Simulation summary

- monoclinic Mg$_{2}$CoSe$_{3}$ [Cm]: r2SCAN+rVV10 net spin moment 0.00 μ_B/atom
- hexagonal Ni$_{3}$PdSb$_{3}$ [P6$_{3}$mc]: r2SCAN meta-GGA net spin moment 0.00 μ_B/atom
- monoclinic Sm$_{4}$EuNi$_{3}$C [C2/m]: r2SCAN meta-GGA (remark: 4f moments left out; the magnetic order is undecided) net spin moment 0.88 μ_B/atom
- orthorhombic HfTiN [Cmmm]: r2SCAN meta-GGA net spin moment 0.00 μ_B/atom
- Sr2YBiSe5 [C2/m]: r2SCAN+rVV10 net spin moment 0.00 μ_B/atom
- monoclinic YRuClO$_{6}$ [Pc]: r2SCAN+rVV10 net spin moment 0.09 μ_B/atom
- rhombohedral La$_{3}$CuO$_{5}$ [R3m]: r2SCAN meta-GGA net spin moment 0.00 μ_B/atom
- GeW2S6 [P21/c]: r2SCAN+rVV10 net spin moment 0.00 μ_B/atom
- monoclinic Ni$_{2}$N$_{3}$O$_{3}$F$_{7}$ [Cm]: r2SCAN+rVV10 net spin moment 0.00 μ_B/atom
- Zn7Fe22O40 [P1]: r2SCAN+U net spin moment 1.01 μ_B/atom
- tetragonal Fe$_{11}$CuAl$_{22}$ [P4/mmm]: r2SCAN meta-GGA net spin moment 0.00 μ_B/atom
- tetragonal LaRhGa$_{4}$Ge$_{2}$ [P4/mmm]: r2SCAN meta-GGA net spin moment 0.00 μ_B/atom
- orthorhombic ZnNbN [Pnma]: r2SCAN meta-GGA net spin moment 0.00 μ_B/atom
- triclinic SnOS [P$\bar{1}$]: r2SCAN+rVV10 net spin moment 0.00 μ_B/atom
- rhombohedral InGa(BO$_{3}$)$_{2}$ [R$\bar{3}$]: r2SCAN meta-GGA net spin moment 0.00 μ_B/atom
- LaTaTcO6 [P1]: r2SCAN meta-GGA net spin moment 0.00 μ_B/atom
- cubic Ti$_{3}$MoMn$_{4}$ [Im$\bar{3}$m]: r2SCAN meta-GGA net spin moment 0.17 μ_B/atom
- rhombohedral Ta$_{2}$VBi [R$\bar{3}$m]: r2SCAN+rVV10 net spin moment 0.00 μ_B/atom
- Pb11Mg18O40 [C2/m]: r2SCAN meta-GGA net spin moment 0.00 μ_B/atom
- InTaF3 [P1]: r2SCAN meta-GGA net spin moment 0.00 μ_B/atom
- Y2ZrGeSe6 [Cm, No. 8]: r2SCAN+rVV10 net spin moment 0.00 μ_B/atom
- orthorhombic CuRuO$_{4}$ [Cmmm]: r2SCAN+U net spin moment 0.00 μ_B/atom
- orthorhombic ZrTi$_{2}$N$_{4}$ [Pnma]: r2SCAN meta-GGA net spin moment 0.00 μ_B/atom
- tetragonal calcium nickel nitride [P4$_{2}$/mmc]: DFT (PBEsol) net spin moment 0.00 μ_B/atom